r2SCAN+D4 predicts that Hg4Br3Cl3I2 [Fmm2] (remark: doubtful: it includes the strain energy of another functional's geometry) has a formation enthalpy of -0.66 eV atom⁻¹. RPA@r2SCAN gives IrCdRbH6 [F-43m] a formation enthalpy of -0.02 eV atom⁻¹. PBEsol gives costibite CoSbS a formation enthalpy of -0.46 eV atom⁻¹. HSE06 gives CuLaGe3 [I4mm] a formation enthalpy of -0.45 eV atom⁻¹. vdW-DF-cx predicts that AlGaInP3 [Cc] (remark: doubtful: it includes the strain energy of another functional's geometry) has a formation enthalpy of -0.39 eV atom⁻¹. HSE06 predicts that In2KCsO2 [Cm] has a formation enthalpy of -1.05 eV atom⁻¹. LDA gives A15 PtTi3 a formation enthalpy of -0.71 eV atom⁻¹. r2SCAN predicts that MnSr2O2Cl2 [I4/mmm] (remark: doubtful: it includes the strain energy of another functional's geometry) has a formation enthalpy of -2.64 eV atom⁻¹. LDA predicts that CuPtBa2 [Amm2] has a formation enthalpy of -0.36 eV atom⁻¹. r2SCAN gives MoV2HfO6 [R3] (remark: doubtful) a formation enthalpy of -2.66 eV atom⁻¹. HSE06 gives AuRhLa2 [Amm2] (remark: doubtful: it includes the strain energy of another functional's geometry) a formation enthalpy of -0.87 eV atom⁻¹. MS-PBEl predicts that ordered Mg0.25Hg0.75Te [R3m] (remark: doubtful: it includes the strain energy of another functional's geometry) has a formation enthalpy of -0.40 eV atom⁻¹. HSE06 gives Pd4La2CaSrAs4 [C2/m] a formation enthalpy of -1.32 eV atom⁻¹. PBEsol gives BaRh3B2 [P6/mmm] a formation enthalpy of -0.47 eV atom⁻¹. rVV10 predicts that InScSb2Se6 [Pm] has a formation enthalpy of -0.65 eV atom⁻¹. r2SCAN predicts that GaAlIn2Te6 [P1] has a formation enthalpy of -0.46 eV atom⁻¹. LDA predicts that CsAuCdTe2 [Cmme] (remark: doubtful: it includes the strain energy of another functional's geometry) has a formation enthalpy of -0.49 eV atom⁻¹. PBEsol gives RbLiCaTe2 [I-4m2] a formation enthalpy of -1.18 eV atom⁻¹. PBEsol predicts that Au2ZnSiSe2Te2 [C2] has a formation enthalpy of -0.12 eV atom⁻¹. MS-B86bl gives Zr2Hf3Sc [P-62m] (remark: doubtful: it includes the strain energy of another functional's geometry) a formation enthalpy of -0.01 eV atom⁻¹. optB88-vdW predicts that Na2CaHfTe4 [P2/m] has a formation enthalpy of -1.18 eV atom⁻¹. MACE-MPA-0 (machine-learned potential) gives Mn2V [I4/mmm] a formation enthalpy of -0.17 eV atom⁻¹. PBEsol predicts that BaSrTe2 [R3m] has a formation enthalpy of -1.70 eV atom⁻¹. HSE06 gives MoNbTa [Imma] (remark: doubtful: it includes the strain energy of another functional's geometry) a formation enthalpy of -0.03 eV atom⁻¹.